compound	symmetry	case	method	distance from the Ge atom to its nearest neighbour, Se (charge +2) [Å]	displacement of the Ge atom from the lattice site (charge +2) [Å]
MgZn3Se4	P-43m	Ge on Zn's site, an ordered alloy	r2SCAN	2.39	0.02